DFT results

Calculations on the reaction Hf(HCOO)* + 3 F* → Hf vacancy + HfF3(HCOO)(g) at a top Hf atom (originally bonded to 5 F and 1 O) on amorphous HfO2 with 6.7×10¹⁴ F atoms/cm² (A = 1.19 nm² per surface cell) with ωB97M-V//r2SCAN+rVV10 (remark: not checked against measurements; one patch of a glass that a learned potential made; the surface is metastable, as it has a lower form) yield an energy cost of releasing the etch product from the surface into the gas phase of 4.84 eV.
Calculations on the reaction Zn(NMe3)2* + 2 Cl* → Zn vacancy + ZnCl2(NMe3)2(g) at a top Zn atom (originally bonded to 4 Cl) on (100) facet of δ-ZnCl2 (A = 1.82 nm² per surface cell) with r2SCAN+rVV10 (remark: not checked against measurements; a state may be metastable; includes a rearrangement of the surface) yield an energy cost of releasing the etch product from the surface into the gas phase of 1.60 eV.
Calculations on the reaction Ni(PMe3)* + 2 Cl* → Ni vacancy + NiCl2(PMe3)(g) at a top Ni atom (originally bonded to 5 Cl) on NiCl2 (10-14) surface (A = 1.44 nm² per surface cell) with r2SCAN+rVV10 (remark: not checked against measurements; a structure isn't fully relaxed; another spin state is close in energy) yield an energy cost of releasing the etch product from the surface into the gas phase of 3.34 eV.
Calculations on the reaction Li(CH3)* → Li vacancy + Li(CH3)(g) at a top Li atom (originally bonded to 5 F) on LiF (100) surface (A = 1.18 nm² per surface cell) with RPBE//r2SCAN+rVV10 (remark: not checked against measurements) yield an energy cost of releasing the etch product from the surface into the gas phase of 2.21 eV.
Calculations on the reaction Zr(NH3)* + 4 F* → ZrF4(NH3)(g) at the added Zr atom (originally bonded to 6 F) on β-ZrF4(100) with one added ZrF4 unit (1.54 nm² cell) with HSE06-D3(BJ)//r2SCAN+rVV10 (remark: not checked against measurements) yield an energy cost of releasing the etch product from the surface into the gas phase of 2.16 eV.
With ωB97M-V//r2SCAN+rVV10, we obtain for the reaction Hf(NMe2)2* + 2 F* → Hf vacancy + HfF2(NMe2)2(g) at a top Hf atom (originally bonded to 6 F) on HfF4 (100) surface (A = 1.52 nm² per surface cell) (remark: not checked against measurements; a state may be metastable) an energy cost of releasing the etch product from the surface into the gas phase of 4.32 eV.
Calculations on the reaction La(acac)* + 2 Cl* → La vacancy + LaCl2(acac)(g) at a top La atom (originally bonded to 8 Cl) on LaCl3(10-10) (1.96 nm² cell) with r2SCAN+rVV10 (remark: not checked against measurements) yield an energy cost of releasing the etch product from the surface into the gas phase of 4.57 eV.
With RPBE//r2SCAN+rVV10, we obtain for the reaction Sc* + 3 F* → Sc vacancy + ScF3(g) at a top Sc atom (originally bonded to 6 F) on sixfold-coordinated site on ScF3(100) (A = 1.62 nm² per surface cell) (remark: not checked against measurements; includes a rearrangement of the surface; the vacancy's form may be peculiar to r2SCAN+rVV10) an energy cost of releasing the etch product from the surface into the gas phase of 4.20 eV.
With rev-vdW-DF2//r2SCAN+rVV10, we obtain for the reaction SnCl* + 3 F* → Sn vacancy + SnF3Cl(g) at a top Sn atom (originally bonded to 5 O and 1 F) on rutile-structured SnO2(110) after surface fluorination to 9.3 F/nm² (A = 1.29 nm² per surface cell) (remark: not checked against measurements; sensitive to the slab's thickness) an energy cost of releasing the etch product from the surface into the gas phase of 4.53 eV.
Calculations on the reaction Ga(TMEDA)* + 3 F* → Ga vacancy + GaF3(TMEDA)(g) (TMEDA = tetramethylethylenediamine) at a top Ga atom (originally bonded to 5 F) on GaF3(01-12) slab at its fivefold-coordinated site (A = 2.01 nm² per surface cell) with rev-vdW-DF2//r2SCAN+rVV10 (remark: not checked against measurements) yield an energy cost of releasing the etch product from the surface into the gas phase of 4.47 eV.
With ωB97M-V//r2SCAN+rVV10, we obtain for the reaction AlI2* + F* → Al vacancy + AlFI2(g) at a top Al atom (originally bonded to 3 F and 3 O) on fluorinated α-Al2O3(0001) with 10.2×10¹⁴ F/cm² (reconstructed surface, 1.37 nm² cell) (remark: not checked against measurements; a state may be metastable; the starting site has a lower form; the surface has many rebuilt forms, and lower ones may exist) an energy cost of releasing the etch product from the surface into the gas phase of 4.69 eV.
Calculations on the reaction AlBr3* → Al vacancy + AlBr3(g) at a top Al atom (originally bonded to 5 F) on α-AlF3(01-12) (CN = 5 site) (A = 1.92 nm² per surface cell) with r2SCAN+rVV10 (remark: not checked against measurements; a state may be metastable) yield an energy cost of releasing the etch product from the surface into the gas phase of 2.82 eV.
Calculations on the reaction Sr(OCH3)* + F* → Sr vacancy + SrF(OCH3)(g) at a top Sr atom (originally bonded to 7 F) on SrF2(111) (1.29 nm² cell) with RPBE//r2SCAN+rVV10 (remark: not checked against measurements) yield an energy cost of releasing the etch product from the surface into the gas phase of 4.78 eV.
With rev-vdW-DF2//r2SCAN+rVV10, we obtain for the reaction In(acac)2* + F* → In vacancy + InF(acac)2(g) at a top In atom (originally bonded to 6 F) on InF3 (01-12) surface (A = 1.17 nm² per surface cell) (remark: not checked against measurements; a state may be metastable; crowded by its periodic images) an energy cost of releasing the etch product from the surface into the gas phase of 3.43 eV.
Calculations on the reaction Y(CH3)3* → Y vacancy + Y(CH3)3(g) at a top Y atom (originally bonded to 8 F) on YF3 (010) surface (A = 1.66 nm² per surface cell) with r2SCAN+rVV10 (remark: not checked against measurements) yield an energy cost of releasing the etch product from the surface into the gas phase of 5.04 eV.
With RPBE//r2SCAN+rVV10, we obtain for the reaction Ga(hfac)2* + F* → Ga vacancy + GaF(hfac)2(g) at a top Ga atom (originally bonded to 3 F and 2 O) on fluorinated β-Ga2O3(010), with 11.6 F per nm² (1.37 nm² cell) (remark: not checked against measurements; a state may be metastable; the surface is metastable, as it has a lower form) an energy cost of releasing the etch product from the surface into the gas phase of -0.75 eV.
With RPBE//r2SCAN+rVV10, we obtain for the reaction Hf(py)2* + 4 F* → Hf vacancy + HfF4(py)2(g) (py = pyridine) at a top Hf atom (originally bonded to 6 F) on amorphous-phase HfF4 (A = 1.39 nm² per surface cell) (remark: not checked against measurements; a state may be metastable; one site of one small amorphous model) an energy cost of releasing the etch product from the surface into the gas phase of 0.08 eV.
Calculations on the reaction Al(acac)* + 2 F* → Al vacancy + AlF2(acac)(g) at a top Al atom (originally bonded to 4 F and 2 O) on amorphous-phase AlOF (reconstructed surface, 1.39 nm² cell) with r2SCAN+rVV10 (remark: not checked against measurements; one site of one small amorphous model) yield an energy cost of releasing the etch product from the surface into the gas phase of 5.39 eV.
Calculations on the reaction Sn(NMe2)* + 3 F* → Sn vacancy + SnF3(NMe2)(g) at a top Sn atom (originally bonded to 6 F) on SnF4 (001) surface (A = 1.65 nm² per surface cell) with RPBE//r2SCAN+rVV10 (remark: not checked against measurements) yield an energy cost of releasing the etch product from the surface into the gas phase of 1.42 eV.
With r2SCAN+rVV10, we obtain for the reaction In(Me2amd)2* + F* → In vacancy + InF(Me2amd)2(g) (Me2amd = N,N'-dimethylacetamidinate) at a top In atom (originally bonded to 3 O and 3 F) on fluorinated bixbyite In2O3(111), with 3.4 F per nm² (1.78 nm² cell) (remark: not checked against measurements; a state may be metastable) an energy cost of releasing the etch product from the surface into the gas phase of 5.14 eV.
Calculations on the reaction Cu(NH3)* + 2 Cl* → Cu vacancy + CuCl2(NH3)(g) at a top Cu atom (originally bonded to 4 Cl) on CuCl2 (001) surface (A = 1.67 nm² per surface cell) with HSE06-D3(BJ)//r2SCAN+rVV10 (remark: not checked against measurements; a lower magnetic state may exist; its electronic state is in doubt) yield an energy cost of releasing the etch product from the surface into the gas phase of 2.42 eV.
Calculations on the reaction ZnCl2(PMe3)2* + 2 H* (on O) → Zn vacancy holding 2 H + ZnCl2(PMe3)2(g) at a top Zn atom (originally bonded to 3 O) on bare wurtzite ZnO(10-10) (1.34 nm² cell) with rev-vdW-DF2//r2SCAN+rVV10 (remark: not checked against measurements; a state may be metastable) yield an energy cost of releasing the etch product from the surface into the gas phase of 3.09 eV.
Calculations on the reaction Zr(OCH3)* + 3 F* → Zr vacancy + ZrF3(OCH3)(g) at a top Zr atom (originally bonded to already come out onto the surface, 6.4 Å from its site, and has 6 F) on fluorinated monoclinic ZrO2(-111), with 18.0 F per nm² (in a rebuilt form of the surface, 1.33 nm² cell) with HSE06-D3(BJ)//r2SCAN+rVV10 (remark: not checked against measurements; includes a rearrangement of the surface; the surface has many rebuilt forms, and lower ones may exist; the surface is metastable, as it has a lower form) yield an energy cost of releasing the etch product from the surface into the gas phase of 2.49 eV.
Calculations on the reaction Rh(acac)* → Rh(acac)(g) at the added Rh atom (originally bonded to 3 Rh) on (111) surface of rhodium with one adatom (A = 1.55 nm² per surface cell) with rev-vdW-DF2//r2SCAN+rVV10 (remark: not checked against measurements; another spin state is close in energy; its electronic state is in doubt; r2SCAN+rVV10's magnetism here may be an artefact) yield an energy cost of releasing the etch product from the surface into the gas phase of 3.85 eV.
Calculations on the reaction La(en)* + 3 F* → La vacancy + LaF3(en)(g) (en = ethylenediamine) at a top La atom (originally bonded to 9 F) on LaF3 (0001) surface (A = 1.33 nm² per surface cell) with ωB97M-V//r2SCAN+rVV10 (remark: not checked against measurements) yield an energy cost of releasing the etch product from the surface into the gas phase of 6.52 eV.
With r2SCAN+rVV10, we obtain for the reaction Hf(OCH3)4* → Hf vacancy + Hf(OCH3)4(g) at a top Hf atom (originally bonded to already come out onto the surface, 6.3 Å from its site, and has 6 F) on m-HfO2(-111) fluorinated to 18.3 F per nm² (reconstructed surface, 1.31 nm² cell) (remark: not checked against measurements; includes a rearrangement of the surface; the surface has many rebuilt forms, and lower ones may exist; the surface is metastable, as it has a lower form) an energy cost of releasing the etch product from the surface into the gas phase of 4.12 eV.
With ωB97M-V//r2SCAN+rVV10, we obtain for the reaction MgCl2(NH3)* + 2 H* (on O) → Mg vacancy holding 2 H + MgCl2(NH3)(g) at a top Mg atom (originally bonded to 5 O) on clean MgO(100) surface (A = 1.41 nm² per surface cell) (remark: not checked against measurements; a state may be metastable) an energy cost of releasing the etch product from the surface into the gas phase of 2.91 eV.